Calculations on Bi substituting for Te (site 5 of 5) in Sb4STe5 (Pm) (20% Bi) with r2SCAN+D3(BJ) yield a unit cell dimension a of 7.488 Å, a b of 4.202 Å, a c-axis length of 10.06 Å, a doped-site bond distance d_avg, averaged over the 6 nearest neighbours of 3.132 Å and a change in cell volume per atom of -3.044 %.

Calculations on a (100) thin film of Au4Ag5In (ca. 7 Å thick, in the ordered crystal's own setting, outermost Ag sites occupied by Li) with HSE06 yield a work function of 3.53 eV.